{"formula": "Nb₄AuAlC₂ (112̄0)", "sg": "#187", "case": "4.7 Å thick", "xc": "HSE06", "remark": "doubtful: it includes the strain energy of another functional's geometry", "surface energy γ [J/m²]": 2.56}
{"formula": "LaO₃ (001)", "sg": "#63", "case": "4.2 Å thick", "xc": "PBEsol", "calculated minimum direct band gap [eV]": 1.009}
{"formula": "MgLa2ZrO6", "sg": "P21/c", "case": "(010) surface, 5.8 Å film", "xc": "WC", "ionization energy [eV]": 4.97}
{"formula": "HfCrAs", "sg": "#189", "xc": "PBEsol", "DOS within ~0.4 eV of EF [states/eV per atom]": 0.744}
{"formula": "α-tungsten monocarbide", "case": "substitutional In on the W site, 1/18 substitution", "xc": "r2SCAN+D3(BJ)", "DOS within ~0.4 eV of EF [states/eV per atom]": 0.204}
{"formula": "tin(IV) oxide", "sg": "#62", "case": "neutral H interstitial, 48-atom host supercell, O-rich regime", "xc": "MACE-MPA-0 (machine-learned potential)", "E_form [eV]": -0.98}
{"formula": "Nb₁₀Ga₃Sn₃", "sg": "#1", "case": "neutral vacancy on the Ga sublattice (next to 2 Ga and 8 Nb), 32-atom cell, μi = μi(pure element)", "xc": "PBEsol", "E_form [eV]": 3.29}
{"formula": "TiRu3Al2", "sg": "P4/mmm", "case": "(101) surface, 11.4 Å film", "xc": "r2SCAN", "surface energy γ [J/m²]": 2.72}